DFT results

compound  space group  case  theory  result
tetragonal Sr₃Fe₂O₄Br₂  I4/mmm  at the lattice parameters of Sr₃Fe₂O₄Cl₂  r²SCAN+rVV10  mean density of states in a window of roughly ±0.4 eV centred on E_F 0.203 states/eV per atom; spin polarisation of the electronic states near the Fermi level -62.82 %; maximum spin magnetic moment on a single atom 3.428 μ_B
Ta3Ge  I-4  on the lattice of Ta3Si  DFT-LDA  mean density of states in a window of roughly ±0.4 eV centred on E_F 0.659 states/eV per atom
tetragonal Mn₁₄CrCo  P4/mmm  under 4 GPa pressure  DFT (PBEsol)  mean density of states in a window of roughly ±0.4 eV centred on E_F 1.411 states/eV per atom
tetragonal LiGaSe₂  P4/nmm  ordered Pccm structure with 0% unlike-atom pairs  rev-vdW-DF2  mean density of states in a window of roughly ±0.4 eV centred on E_F 0.592 states/eV per atom; ΔE vs. Ibam order 290.7 meV atom⁻¹
triclinic Sr₃LaTa₂Fe₂O₁₂  P1  ↑↓↑↓ spin stacking of (001) planes  DFT (r2SCAN)  mean density of states in a window of roughly ±0.4 eV centred on E_F 0.142 states/eV per atom; maximum spin magnetic moment on a single atom 3.833 μ_B; ΔE relative to the FM-initialized calculation -1.57 meV per Fe atom
monoclinic Ge₂BiO₃  C2/m  -  r²SCAN+rVV10  mean density of states in a window of roughly ±0.4 eV centred on E_F 0.191 states/eV per atom
orthorhombic Co₅PdAl₆  Cmmm  under uniaxial strain of +1.5% in the [010] direction, other dimensions fixed  DFT (r2SCAN)  mean density of states in a window of roughly ±0.4 eV centred on E_F 0.389 states/eV per atom; spin polarisation of the electronic states near the Fermi level 34.84 %; maximum spin magnetic moment on a single atom 0.734 μ_B
rhombohedral CuInSe₂  R3̄m  -  DFT (PBEsol)  mean density of states in a window of roughly ±0.4 eV centred on E_F 0.441 states/eV per atom
tetragonal VSn₄  I4̄2m  +2% uniaxial deformation along [100]  rMS-RPBEl  mean density of states in a window of roughly ±0.4 eV centred on E_F 0.466 states/eV per atom; maximum spin magnetic moment on a single atom 1.786 μ_B
hexagonal Y₃IrCuNiAl₃  P6̄2m  -  DFT (PBEsol)  mean density of states in a window of roughly ±0.4 eV centred on E_F 0.784 states/eV per atom
tetragonal RhCo₂Ni₉  P4/mmm  -  DFT (r2SCAN)  mean density of states in a window of roughly ±0.4 eV centred on E_F 1.090 states/eV per atom; spin polarisation of the electronic states near the Fermi level -71.33 %; maximum spin magnetic moment on a single atom 2.003 μ_B
trigonal WNbSeTe₃  P3m1  -  vdW-DF-cx  mean density of states in a window of roughly ±0.4 eV centred on E_F 0.505 states/eV per atom
monoclinic TaPt₃Se₈  C2/m  under 8 GPa pressure  r²SCAN+D3(BJ)  mean density of states in a window of roughly ±0.4 eV centred on E_F 0.317 states/eV per atom
FeCo6Ga3  P21/m  -  DFT (PBEsol)  mean density of states in a window of roughly ±0.4 eV centred on E_F 0.851 states/eV per atom; spin polarisation of the electronic states near the Fermi level -41.56 %; Voigt–Reuss–Hill shear modulus 76.76 GPa; aggregate Young's modulus Y (VRH) 204.4 GPa; maximum spin magnetic moment on a single atom 2.762 μ_B; Hill-averaged Poisson ratio 0.332
tetragonal Pd₈Mn  I4/mmm  non-spin-polarized  DFT (r2SCAN)  mean density of states in a window of roughly ±0.4 eV centred on E_F 1.629 states/eV per atom
trigonal TaNb₆WC₄  P3m1  +1% biaxial strain in (0001), no Poisson relaxation  DFT (PBEsol)  mean density of states in a window of roughly ±0.4 eV centred on E_F 0.457 states/eV per atom; ΔE vs. the undeformed cell 5.118 meV atom⁻¹; average in-plane stress (σ_xx + σ_yy)/2 (tensile > 0) 5.795 GPa